Crystal & Space group & Method & Visible light transmittance of a film 10 nm thick [%] & Reflectance difference between polarizations at 800 nm [points] \\
\hline
Y$_{2}$MgGa$_{2}$ intermetallic & P4/mbm & r²SCAN & 30 & 18 \\